Task: estimate the N12 result for a Pb-for-Ge substitution (PbGe) in alpha-cristobalite GeO2 (P41212) (1 of 8 replaced) (remark: doubtful: it includes the strain energy of another functional's geometry).
Answer: substitution energy 3.75 eV

Q: What does r2SCAN+D3(BJ)-ATM give for a Sb-for-Hg substitution (SbHg) in Mg2HgS3 (Fdd2) (1 of 4 replaced) (remark: doubtful: it includes the strain energy of another functional's geometry)?
A: The substitution energy is 1.67 eV.

Q: What does DFT-r2SCAN give for a S-for-Te substitution (STe) (site 2 of 2) in ordered BaSe0.25Te0.75 (Pmmm) (1 of 12 replaced)?
A: The substitution energy is -0.50 eV.

Task: estimate the DFT-PBEsol result for a Pb-for-Ga substitution (PbGa) in Sr3Ga3Si2SbO14 (P321) (1 of 6 replaced).
Answer: substitution energy 4.05 eV

Q: What does DFT (LDA) give for a Mg-for-Si substitution (MgSi) in zircon (ZrSiO4) (1 of 6 replaced) (remark: doubtful: it includes the strain energy of another functional's geometry)?
A: The substitution energy is 7.88 eV.

Task: estimate the SevenNet-l3i5 (machine-learned potential) result for a Bi-for-Sn substitution (BiSn) in Hf4NiSn (P4/mcc) (1 of 4 replaced).
Answer: substitution energy 0.78 eV

Q: What does DFT-PBEsol give for Sn substituting for Al (site 1 of 4) in Al7P6As (Imm2) (1 in 14)?
A: The substitution energy is 1.83 eV.

Task: estimate the DFT-PBEsol result for C substituting for N (site 3 of 4) in Hf7ZrN8 (P-1) (1 in 16).
Answer: substitution energy 1.38 eV

Q: What does DFT-PBEsol give for a Pb-for-Sb substitution (PbSb) in Pd6SiSb2 (P31m) (1 of 12 replaced)?
A: The substitution energy is 0.32 eV.

Task: estimate the DFT-r2SCAN result for a Zr-for-Ta substitution (ZrTa) in TaNb2Mo3 (Cmm2) (1 of 4 replaced).
Answer: substitution energy 0.73 eV

Q: What does DFT-PBEsol give for Tl substituting for In in Cu2InAlSe4 (I-42m) (1 in 4)?
A: The substitution energy is 0.81 eV.

Q: What does DFT-r2SCAN give for Zr substituting for Y (8-fold site) in Y5Si3 (P63/mcm) (1 in 20)?
A: The substitution energy is 0.32 eV.